DFT results

r²SCAN+rVV10 run on m-phase ZrO2 (P21/c) containing yttrium at 12.5% and tungsten at 6.25% of all cations, zero external stress, random alloy modelled by one Zr26Y4W2O64 SQS (remark: not checked against measurements) finished: mean optical permittivity = 4.92